We ran rVV10 on C$_{2}$FeN$_{2}$S$_{2}$ in P$\bar{1}$ (+1.6% (001) biaxial strain, out-of-plane dimension fixed) and found that its net magnetic moment is 0.00 μB/atom. When Co$_{2}$PdPt in Cmmm (uniaxial strain ∥ [001]: +1%) is calculated with EAM (force field), the uniaxial stress, positive in tension is 1.655 GPa. We ran rSCAN on α-GeTe ((0001) biaxial strain, ε = +1.5%) (remark: without LO-TO splitting) and found that its highest zone-center phonon frequency is 152 cm-1. As measured, unstrained GeTe (rhombohedral, R3m) has a highest zone-centre phonon of 123 cm⁻¹ (A1 mode, Raman). When AgCoGaSb in Pmn2$_{1}$ is calculated with MACE-MPA-0 (machine-learned potential), the volume is 17.9 Å³/atom. When HfSSe in P3m1 (+1.5% biaxial strain in the (0001) plane, other dimensions held) is calculated with PBE+D3(BJ), the mean distance to the nearest neighbour is 2.595 Å, the shortest distance from Hf to its first shell of neighbours is 2.551 Å and the longest distance from Hf to its first shell of neighbours is 2.684 Å. When TaW in P2/m is calculated with DFT-PBE, the density of states within about 0.2 eV of the Fermi level is 0.775 states/eV per atom. When BiTeI in P63mc is calculated with PBE+D3(BJ), the calculated smallest direct gap is 1.183 eV. As measured, BiTeI (P-3m1) has a band gap of 0.38 eV. We ran PET-OMAD-S (machine-learned potential) on Hf$_{3}$S$_{8}$Zr in I$\bar{4}$2m and found that its volume is 20.0 Å³/atom.